First-principles data

Task: estimate the r2SCAN+rVV10 result for a neutral Mn-site vacancy in MnFe2Ni (space group P-6m2) (36-atom simulation cell).
Answer: mean density of states in a window of roughly ±0.4 eV centred on EF 0.955 states/eV per atom, DOS spin polarization near EF -65.64 % and max. atomic spin moment ms 3.584 μB

Task: estimate the HSE12s result for a neutral Au-on-Pt antisite in Ca2PtAu (space group Fm-3m) (32-atom cell).
Answer: mean density of states in a window of roughly ±0.4 eV centred on EF 0.404 states/eV per atom

Q: What does HISS give for Mg9AlPd4Cu2 (space group Cm) (middle pair)?
A: The mean density of states in a window of roughly ±0.4 eV centred on EF is 0.274 states/eV per atom.

Q: What does r2SCAN-L give for Ag substituting for Cu in LaCu2Al3 (space group P6/mmm) (1 in 18)?
A: The mean density of states in a window of roughly ±0.4 eV centred on EF is 0.315 states/eV per atom.

Q: What does r2SCAN give for a substitutional Br impurity at the S site in 3R-LiTiS2 (dopant: Br, 5.56%)?
A: The mean density of states in a window of roughly ±0.4 eV centred on EF is 0.473 states/eV per atom.

Q: What does r2SCAN+SOC give for W substituting for Zr (next to 12 Cr and 4 Zr) in Zr3Cr8Al (space group P3m1) (1 in 9)?
A: The mean density of states in a window of roughly ±0.4 eV centred on EF is 0.908 states/eV per atom.

Task: estimate the SCAN result for VSnO2 (space group R-3m).
Answer: mean density of states in a window of roughly ±0.4 eV centred on EF 0.305 states/eV per atom, DOS spin polarization near EF 70.77 % and max. atomic spin moment ms 1.832 μB

Q: What does MS-PBEl give for neutral Ag on the Ga site (site 2 of 3) in Mg2AgGa8 (space group P4/mmm) (33-atom simulation cell)?
A: The mean density of states in a window of roughly ±0.4 eV centred on EF is 0.347 states/eV per atom.

Task: estimate the r2SCAN result for a neutral Ca-on-Pd antisite (site 2 of 2) in Ca5Pd2Ge (space group Fmmm) (32-atom cell).
Answer: mean density of states in a window of roughly ±0.4 eV centred on EF 0.555 states/eV per atom

Q: What does LAK give for a neutral Ir-site vacancy in IrGe2 (space group Fm-3m) (24-atom simulation cell)?
A: The mean density of states in a window of roughly ±0.4 eV centred on EF is 0.409 states/eV per atom.

Task: estimate the OFR2 result for a substitutional Zr impurity at the Hf site (9-fold site) in Hf2MoPtSi2 (space group Pmn21) (on 1 of 8 sublattice sites).
Answer: mean density of states in a window of roughly ±0.4 eV centred on EF 0.547 states/eV per atom

Task: estimate the r2SCAN+D3(BJ) result for a neutral Ca interstitial in CaAg8Zn4 (space group C2/m) (26-atom cell).
Answer: mean density of states in a window of roughly ±0.4 eV centred on EF 0.311 states/eV per atom